Fm-3m Cu(100) on Fm-3m LiF(100) by r2SCAN+rVV10 => d_min (film–substrate) 2.66 angstrom, interfacial dipole 0.986 eV